Calculated properties

RPBE gives molybdenum at the Σ5 (310)[001] symmetric tilt grain boundary in fcc copper (one solute atom per 0.81 nm²) (remark: the same calculation in r2SCAN missed its lab check) an energy change on moving the solute from a substitutional site in bulk Cu to the most stable segregation site of -0.54 eV.
r2SCAN+rVV10 predicts that Cl solute at the Cu(111)∥BLG coincidence-lattice interface (one solute atom per 0.66 nm², matched at 12:13 surface cells, rotated by 16.1°, graphene strained by -1.5% and -1.5%) (remark: not checked against measurements; an idealized interface, with no sites tried inside the graphene) has an energy change on moving the solute from a substitutional site in bulk Cu to the most stable segregation site of -2.37 eV.
DFT-r2SCAN predicts that Mg at the coincidence interface of Cu(111) with Ta-terminated WC-type TaN(0001) (substituting on the most open Cu site, one solute atom per 0.66 nm², matched at 4:3 surface cells, rotated by 30°, TaN strained by -0.6% and -0.6%) (remark: not checked against measurements; an idealized interface, with no sites tried inside the TaN) has a segregation energy relative to a substitutional site in bulk Cu (negative = favorable segregation) of 0.20 eV.
DFT-r2SCAN predicts that Si segregant at the coincidence interface between Cu(111) and β-Si₃N₄(0001) (substituting on the most open Cu site, one solute atom per 0.50 nm², matched at 9:1 surface cells, rotated by 0°, Si3N4 strained by -0.3% and -0.3%) (remark: not checked against measurements; an idealized interface, with no sites tried inside the Si3N4) has a segregation energy relative to a substitutional site in bulk Cu (negative = favorable segregation) of -0.14 eV.
DFT-PBEsol gives Ti at the coincidence boundary between Cu (001) and TiN (001) (one solute atom per 0.83 nm², matched at 13:9 surface cells, rotated by 33.7°, TiN strained by 1.5% and 1.5%) (remark: not checked against measurements; an idealized interface, with no sites tried inside the TiN) an energy change on moving the solute from a substitutional site in bulk Cu to the most stable segregation site of -1.13 eV.
RPBE predicts that sulfur at the coincidence-lattice interface between Cu(111) and the Al-terminated (0001) face of wurtzite-structure AlN (one solute atom per 0.72 nm², matched at 13:9 surface cells, rotated by 13.9°, AlN strained by -2.2% and -2.2%) (remark: not checked against measurements; an idealized interface, with no sites tried inside the AlN) has an energy change on moving the solute from a substitutional site in bulk Cu to the most stable segregation site of -1.21 eV.